Calculated properties

crystal, space group, system, theory, remark, result, experimental value
θ-NTa, -, under biaxial strain of -2.4% in the (0001) plane, DFT (PBE), without LO-TO splitting, highest optical phonon frequency at Γ 552 cm^-1, -
NiPd, R-3m, -, DFT (LDA), -, magnetization M 0.5 Bohr magnetons per atom, -
Bi2FeO6Sc, R3, "+2% biaxial strain parallel to (0001), zero out-of-plane strain", hybrid DFT (HSE06), -, max. atomic spin moment ms 4.202 μB, -
ScAlN2, P-3m1, "+1.5% biaxial strain in the (0001) plane, other dimensions held", PET-OMAD-S (machine-learned potential), -, energy difference ΔE with respect to the unstrained lattice 7.573 meV/atom; average of the two in-plane principal stresses (tension taken as positive) 8.126 GPa, -
CsH2O4P, P2_1/m, strained +2.25% in shear between [001] and [010], DFT (PBEsol), -, mean nearest-neighbour distance 1.470 angstrom; minimum first-shell distance around P 1.517 angstrom; maximum first-shell P–neighbour separation r_max 1.575 angstrom, -
BiFeO3, R3c, -, WC, -, D(E) averaged from about 0.2 eV below to about 0.2 eV above EF 0.607 states/eV per atom; spin polarization near the Fermi level -60.90 %; max. atomic spin moment ms 2.325 μB, "ordered moment 3.8 μB (for Fe, approximate)"
CO4Si, Fmmm, pressurized to 6 GPa, DFT (PBE), -, average volume per atom 14 Å³ per atom, -
NaBiZr2O6, P4mm, -, DFT (PBE), -, average volume per atom 15 Å³ per atom, -
AgCo, P-6m2, -, DFT (PBE), doubtful, D(E) averaged from about 0.2 eV below to about 0.2 eV above EF 0.998 states/eV per atom, -
Ge3Si5Ti8, C2/m, -, optB88-vdW, -, enthalpy of formation -0.4 eV per atom, -
Sb7Sn, R3m, "+1% [11-20] uniaxial strain, lateral dimensions fixed", DFT (PBE), -, mean nearest-neighbour distance 2.939 angstrom; minimum first-shell distance around Sb 2.924 angstrom; maximum first-shell Sb–neighbour separation r_max 3.476 angstrom, -
Co3PtSi4, R3, -, DFT (LDA), -, D(E) averaged from about 0.2 eV below to about 0.2 eV above EF 0.428 states/eV per atom, -